| Compound | Symmetry | Functional | Bulk modulus B_0 [GPa] |
|---|---|---|---|
| MgHf3B8 | No. 191 | r2SCAN meta-GGA | 229 |